DFT results

According to r2SCAN, a (001)-oriented surface of pseudobrookite magnesium dititanate (film 15.2 angstroms in thickness) (remark: doubtful: it includes the strain energy of another functional's geometry) has a surface energy of 1.4 J/m².
At the rSCAN level, a (110)-oriented surface of zinc telluride (ZnTe) (film 13.1 angstroms in thickness) (remark: doubtful: it includes the strain energy of another functional's geometry) shows a surface energy of 0.3 J/m². When it is measured, the surface energy is 0.56 J/m² ((110) face, fracture energy, fracture experiments).
According to AM05, a (11-20)-oriented surface of ordered Cd0.5Zn0.5Se (space group R3m) (film 6.2 angstroms in thickness) (remark: doubtful: it includes the strain energy of another functional's geometry) has a surface energy of 0.4 J/m².
At the PBE+D3(BJ) level, a (001)-oriented surface of β-sodium tetrathiophosphate (film 10.4 angstroms in thickness) (remark: doubtful: it includes the strain energy of another functional's geometry) shows a surface energy of 0.5 J/m².
At the PBEsol level, the (11-20) surface of Li4CaMgSi2 (space group R3m) (4.5 Å film) shows a surface energy of 0.7 J/m².
At the PET-MAD-S 1.6 (machine-learned potential) level, a (11-20)-oriented surface of PbSb2O6-type calcium metaantimonate (space group P-31m) (film 10.5 angstroms in thickness) shows a surface energy of 1.5 J/m².
According to PBEsol, the (10-10) surface of TiNbC2 (space group R-3m) (3.6 Å film) (remark: doubtful: it includes the strain energy of another functional's geometry) has a surface energy of 3.2 J/m².
At the EAM (force field) level, a (100)-oriented surface of AgAl4 (space group C2/m) (film 4.1 angstroms in thickness) shows a surface energy of 1.1 J/m².
At the MACE-MPA-0 (machine-learned potential) level, a (010)-oriented surface of lanthanum orthoantimonate (LaSbO4) (space group Pbcn) (film 12.9 angstroms in thickness) shows a surface energy of 1.1 J/m².
At the PBEsol level, the (100) surface of orthorhombic CaTiO3 (space group Pnma) (5.4 Å film) shows a surface energy of 1.0 J/m².
At the PBE level, a (001)-oriented surface of sodium orthothiostannate (Na4SnS4) (space group P-42_1c) (film 10.4 angstroms in thickness) (remark: doubtful: it includes the strain energy of another functional's geometry) shows a surface energy of 0.4 J/m².
According to MACE-MPA-0 (machine-learned potential), the (110) surface of MnCoSb4 (space group P2/m) (8.6 Å film) has a surface energy of 0.7 J/m².
At the r2SCAN level, a (10-11)-oriented surface of Sn4As3 (space group R-3m) (film 7.0 angstroms in thickness) (remark: doubtful: it includes the strain energy of another functional's geometry) shows a surface energy of 0.5 J/m².
According to MACE-MPA-0 (machine-learned potential), the (11-20) surface of GeSiCSn (space group P3m1) (7.5 Å film) has a surface energy of 0.9 J/m².
At the PET-OMat-S (machine-learned potential) level, a (101)-oriented surface of Sm2O2Te (space group I4/mmm) (film 3.8 angstroms in thickness) shows a surface energy of 0.7 J/m².
At the LDA level, a (001)-oriented surface of MoAl12 (space group Im-3) (film 11.4 angstroms in thickness) (remark: doubtful: it includes the strain energy of another functional's geometry) shows a surface energy of 1.4 J/m².
At the LDA level, a (11-20)-oriented surface of HfWCN (space group P3m1) (film 7.4 angstroms in thickness) (remark: doubtful: it includes the strain energy of another functional's geometry) shows a surface energy of 3.4 J/m².
At the RPBE level, a (100)-oriented surface of stishovite (silicon(IV) oxide) (space group P4_2/mnm) (film 10.6 angstroms in thickness) (remark: doubtful: it includes the strain energy of another functional's geometry) shows a surface energy of 0.7 J/m². In the lab, SiO2 (amorphous) shows a mean surface energy of 0.27 J/m² (surface enthalpy).
At the MACE-MPA-0 (machine-learned potential) level, a (110)-oriented surface of B2 AlPt (film 6.5 angstroms in thickness) shows a surface energy of 0.9 J/m².
At the PBEsol level, a (100)-oriented surface of ordered Cs0.5K0.5HF2 (space group I422) (film 11.9 angstroms in thickness) (remark: doubtful: the cells may differ in a second way, such as a distortion that only some of them made, so their differences needn't come from the stated change) shows a surface energy of 0.1 J/m².
According to PBE+D3, a (100)-oriented surface of lanthanum copper oxyselenide (LaCuOSe) (space group P4/nmm) (film 6.1 angstroms in thickness) has a surface energy of 1.0 J/m².
At the r²SCAN+rVV10 level, a (110)-oriented surface of chromium tetraboride (CrB4) (space group Immm) (film 4.8 angstroms in thickness) (remark: doubtful) shows a surface energy of 2.8 J/m².
According to PET-MAD-S 1.6 (machine-learned potential), a (010)-oriented surface of PtNiSi2 (space group Pmc2_1) (film 5.8 angstroms in thickness) has a surface energy of 2.2 J/m².
At the revPBE level, a (110)-oriented surface of niobium monophosphide (NbP) (space group I4_1md) (film 3.5 angstroms in thickness) (remark: doubtful: it includes the strain energy of another functional's geometry) shows a surface energy of 1.9 J/m².
At the PBE+D3 level, a (11-20)-oriented surface of ordered Cd0.75Zn0.25S0.5Se0.5 (space group R3m) (film 4.1 angstroms in thickness) (remark: doubtful: it includes the strain energy of another functional's geometry) shows a surface energy of 0.4 J/m².
According to rSCAN, a (0001)-oriented surface of Mo3TlTe3 (space group P6_3/m) (film 9.2 angstroms in thickness) (remark: doubtful: it includes the strain energy of another functional's geometry) has a surface energy of 0.8 J/m².
According to PET-OMat-S (machine-learned potential), a (10-11)-oriented surface of W6Cr7 (space group R-3m) (film 4.1 angstroms in thickness) has a surface energy of 3.3 J/m².
At the r2SCAN level, the (10-10) surface of MgTe (space group P6422) (10.3 Å film) shows a surface energy of 0.4 J/m².
According to r2SCAN, a (11-20)-oriented surface of InGa2PAs2 (space group P3m1) (film 4.1 angstroms in thickness) has a surface energy of 0.5 J/m².
According to PBE, a (110)-oriented surface of body-centered cubic metallic lithium (film 14.6 angstroms in thickness) has a surface energy of 0.5 J/m².
According to PBE, a (11-20)-oriented surface of lanthanum yttriate (LaYO3) (space group P3m1) (film 5.7 angstroms in thickness) (remark: doubtful: it includes the strain energy of another functional's geometry) has a surface energy of 1.1 J/m².
At the LDA level, a (001)-oriented surface of FeTi2S4 (space group C2/m) (film 10.0 angstroms in thickness) (remark: doubtful) shows a surface energy of 1.9 J/m².